Computed values

CaPt2Ga2 (P4/nmm) by PBEsol → bulk modulus 120 GPa
antiperovskite Cr3NAs by PET-OMat-S (machine-learned potential) → bulk modulus 185 GPa
YSc2InN4 (C2/m) by SevenNet-0 (machine-learned potential) → bulk modulus 169 GPa
Ge7C (P-43m) by r2SCAN → bulk modulus 85 GPa
Ti3Rh6SnGe2 (Immm) by PET-OMAD-S (machine-learned potential) → bulk modulus 197 GPa
SrNi2Mg3 (P6/mmm) by HSE06 → bulk modulus 50 GPa
Pt2Al (Pnma) by PET-OMat-S (machine-learned potential) → bulk modulus 200 GPa
Mo2PtPd6 (C2/m) by EAM (force field) → bulk modulus 159 GPa
PtTeSe2S2 (P1) by rVV10 → bulk modulus 35 GPa
Ni3Fe3Cu2 (Cmmm) by HSE06 → bulk modulus 97 GPa
Cs3KAg2SbAs (Pm) by PBEsol → bulk modulus 17 GPa
PdCuAsO (P4/nmm) by MACE-MPA-0 (machine-learned potential) → bulk modulus 53 GPa
SrTiO3 (STO) (R3m) by PBEsol → bulk modulus 158 GPa [lab value: SrTiO3 (Pm-3m): bulk modulus = 174.1 GPa (adiabatic)]
Fe5Co (P2/m) by PBEsol → bulk modulus 205 GPa
Rb2LiRhBr6 (P-3m1) by SevenNet-l3i5+D3(BJ) (machine-learned potential) → bulk modulus 15 GPa
CaSnS2 (P4/mmm) by PET-MAD-S 1.6+D3(BJ) (machine-learned potential) → bulk modulus 60 GPa